W in place of Ti at the head-to-tail 90° domain wall on (101) in tetragonal PbTiO3, charge +2, defect at (0.5, 0.5, 0.5) of the non-polar parent's cell, one defect per 89 Å² of wall
functional: HSE06 on r2SCAN+rVV10 geometries
remark: not checked against measurements; the periodic cell distorts the wall's potential step; uncorrected for its images' field, which can attract the wall
binding energy to the wall (positive if they attract): 0.109 eV
size of its energy difference between the two domains: 0.005 eV

substitutional Fe_Hf defect at the (010) 180° domain wall of Pca2_1 Hf0.5Zr0.5O2, wall: locally Pbca with tetragonal pattern reversed and polar layers in register, cation order: alternating planes along c, charge: -1, defect position: (0, 0, 0) in nonpolar parent cell, wall area per defect: 53 Å²
functional: r2SCAN on r2SCAN+rVV10 geometries
remark: not checked against measurements; uncorrected for its images' field, which can attract the wall
binding energy to the wall (positive if they attract): 0.004 eV
size of its energy difference between the two domains: 0.000 eV